{"formula": "manganese ruthenium nitride Mn7RuN8", "sg": "P4/mmm", "case": "far pair", "xc": "PET-OMat-S (machine-learned potential)", "remark": "not the ground state", "defect pairing energy (negative when pairing is favourable) [eV]": 0.033}
{"formula": "barium calcium silver arsenide BaCaAg2As2", "sg": "P-3m1", "case": "Pb-on-Ag substitution (Pb(Ag)), 1 in 8", "xc": "DFT-PBEsol", "remark": "doubtful", "net spin magnetization integrated over the cell [μB]": 0.332, "highest spin moment of any atom [μB]": 0.044}